DFT results

Compound	Case	Method	Remark	Result
clean α-Al$_2$O$_3$(0001) surface	ordered monolayer of the thiol C8H18S (R-SH → RS* + H*, R = octyl, H* on a surface anion), 5.11 molecules per nm², 1 per cell	optB88-vdW on rev-vdW-DF2 geometries	this kind of calculation missed its lab check; such changes were mostly too negative	Φ$_{coated}$ − Φ$_{uncoated}$ (step in E$_{vac}$ at zero band bending) 0.73 eV
clean Mo(110) single-crystal surface	ordered monolayer of the thiol C12H10S (R-SH → RS* + ½ H2, R = biphenyl-4-yl), 4.09 molecules per nm², 2 per cell	optB88-vdW on rev-vdW-DF2 geometries	this kind of calculation missed its lab check; such changes were mostly too negative; noisy by about 0.05 eV	WF shift vs. uncoated substrate -1.52 eV
bare Cu2O(111)	ordered monolayer of the thiol C12H23F3S (R-SH → RS* + H*, R = 12,12,12-trifluorododecyl, H* on a surface anion), 3.23 molecules per nm², 1 per cell	rev-vdW-DF2	this kind of calculation missed its lab check; such changes were mostly too negative; a non-stoichiometric surface may be more stable; includes a rearrangement of the surface	Φ$_{coated}$ − Φ$_{uncoated}$ (step in E$_{vac}$ at zero band bending) -0.53 eV
bare W(110)	ordered monolayer of the phosphonic acid C11H25O4P (R-PO(OH)2 → RPO3H* + ½ H2, R = 11-hydroxyundecyl), 3.54 molecules per nm², 1 per cell	BEEF-vdW on rev-vdW-DF2 geometries	this kind of calculation missed its lab check; such changes were mostly too negative	WF shift vs. uncoated substrate -1.85 eV